DFT results

InGaZnO$_4$ (amorphous, quench rate = 270 K/ps), random atom, in the absence of defects
functional: LAK ΔSCF on r²SCAN geometries
remark: not checked against measurements; a learned potential made the glass
mean In 3d binding energy of 16 sites minus that of all In atoms in the defect-free film: 0.09 eV
In 3d core-level binding energy shift relative to the In average in the defect-free film (minimum over 16 sites): -0.27 eV
In 3d core-level binding energy shift relative to the In average in the defect-free film (maximum over 16 sites): 0.55 eV
1σ spread of the In 3d core-level binding-energy shift over 16 sites: 0.24 eV
avg. ΔBE(In 3d) (10 sites bonded to 5 O, vs. mean In BE of the defect-free film): 0.18 eV
avg. ΔBE(In 3d) (6 sites bonded to 6 O, vs. mean In BE of the defect-free film): -0.07 eV